Computed values

DFT (PBEsol) run on K2AgSbBr6 (Fm-3m) finished: average volume per atom = 33.3 Å³/atom
DFT (LDA) run on SnGe2SiO8 (C2/m) finished: average volume per atom = 9.4 Å³/atom
DFT (r2SCAN) run on NbN (Fm-3m) finished: mean carrier speed at the Fermi energy = 8.988 10⁵ m/s
DFT (PBE) run on VBr₃, 2D form, ε_biax = +1% in plane finished: magnetic moment = 0.50 μB/atom
MACE-MPA-0+D3(BJ) (machine-learned potential) run on Al8P3As5 (P2) finished: elastic-constant Debye temperature TD = 407.6 K
DFT (PBE) run on rhombohedral Al₈P₇As (R3m), under biaxial strain of +0.75% in the (0001) plane finished: perpendicular strain ε⊥ along the (0001) normal = -0.377 %
DFT (LDA) run on hexagonal TiMg (P-6m2) finished: average volume per atom = 17.8 Å³/atom
DFT (PBE) run on tetragonal Tl₂ClI (P4/mmm) finished: average volume per atom = 40.7 Å³/atom
DFT (r2SCAN) run on hexagonal NaLiS₂ (P6₃/mmc), under biaxial strain of +1.5% in the (0001) plane finished: calculated VBM–CBM gap = 1.40 eV
PET-OMat-S (machine-learned potential) run on tetragonal MnPdNi₆ (P4/mmm) finished: lowest optical phonon frequency at Γ (imaginary shown as negative) = 122.4 cm⁻¹
PET-OMAD-S (machine-learned potential) run on Cd3Zn3C2Te2 (Cmm2) (remark: without LO-TO splitting) finished: highest phonon wavenumber at q = 0 (without LO–TO splitting) = 666 cm⁻¹
DFT (PBE) run on cubic W₃Co₂₀B₆ (Fm-3m) finished: largest single-site spin moment (m_max) = 0.920 μB
DFT (PBEsol) run on hexagonal Ga₃PAs₂ (P6₃mc) finished: average volume per atom = 21.8 Å³/atom
DFT (r2SCAN) run on monoclinic WGeSi (Cm) (remark: doubtful: it includes the strain energy of another functional's geometry) finished: formation energy = -0.06 eV per atom
DFT (PBEsol) run on rock-salt InTe, under biaxial strain of -3.6% in the (001) plane finished: density of electronic states g(E) within roughly 0.2 eV on either side of the Fermi level = 0.348 states/eV per atom, strain energy Es = 26.34 meV/atom, ⟨σ∥⟩ (tension positive) = -4.332 GPa
DFT (PBEsol) run on rhombohedral CdZnSeTe (R3m) finished: calculated VBM–CBM gap = 0.65 eV